a-InGaZnO4 (cooling rate 3 K/ps), O atom (bonded to 2 In and 1 Ga; 2.60 Å from the defect) at an O vacancy (charge +2; the missing O was bonded to 1 In and 2 Ga; nearest metals Ga at 2.2 Å, In at 2.5 Å, Ga at 2.7 Å, Ga at 3.2 Å and In at 3.7 Å) by r²SCAN (remark: such values missed their lab check; a learned potential made the glass; includes a lasting rearrangement of the glass) => electric quadrupole coupling constant C_Q of the O-17 nucleus 4.38 MHz, EFG asymmetry parameter η 0.75
amorphous In-Ga-Zn oxide (In:Ga:Zn = 2:1:1), O atom (bonded to 2 In and 1 Ga at 1.84 to 2.16 Å), defect-free, quenched sample 2 by LAK on r²SCAN geometries (remark: such values missed their lab check; a learned potential made the glass) => electric quadrupole coupling constant C_Q of the O-17 nucleus 4.81 MHz